Simulation summary

formula  case  method  remark  result
amidine formation on Ru(0001) via Me-amd(ad) + CH3CH2OH(ad) → HMe-amd(ad) + CH3CH2O(ad)  HMe-amd: N,N'-dimethylacetamidine, Me-amd: N,N'-dimethylacetamidinate  harmonic transition-state theory on RPBE//rev-vdW-DF2  -  log10 of the forward rate constant in s⁻¹ (200 °C, per site at unit coverages) 8.6; log10 of the forward rate constant in s⁻¹ (300 °C, per site at unit coverages) 9.1; log10 of the forward rate constant in s⁻¹ (400 °C, per site at unit coverages) 9.5; log10 of the backward rate constant in s⁻¹ (300 °C, per site at unit coverages) 10.1
the reaction CH2CHCCHCHCHC* → CHCHCCHCHCHC* + H* on Rh(111)  -  harmonic transition-state theory on RPBE//rev-vdW-DF2  -  log10 of the forward rate constant in s⁻¹ (200 °C) 8.3; log10 of the forward rate constant in s⁻¹ (300 °C) 9.1; log10 of the forward rate constant in s⁻¹ (400 °C) 9.7; log10 of the backward rate constant in s⁻¹ (300 °C, per site at unit coverages) 8.0
surface reaction BF(ads) → B(ads) + F(ads) on Mo(110)  -  harmonic transition-state theory on optB88-vdW//rev-vdW-DF2  the same calculation in rev-vdW-DF2 missed its lab check on barriers  log10 of the forward rate constant in s⁻¹ (200 °C) -2.6; log10 of the forward rate constant in s⁻¹ (300 °C) 0.0; log10 of the forward rate constant in s⁻¹ (400 °C) 1.9; log10 of the backward rate constant in s⁻¹ (300 °C, per site at unit coverages) 3.4
dissociation of adsorbed CHCHCHCHC into adsorbed CCHCHCHC and H on Ir(211)  -  harmonic transition-state theory on optB88-vdW//rev-vdW-DF2  the same calculation in rev-vdW-DF2 missed its lab check on barriers  log10 of the forward rate constant in s⁻¹ (200 °C) 10.4; log10 of the forward rate constant in s⁻¹ (300 °C) 11.0; log10 of the forward rate constant in s⁻¹ (400 °C) 11.4; log10 of the backward rate constant in s⁻¹ (300 °C, per site at unit coverages) 8.1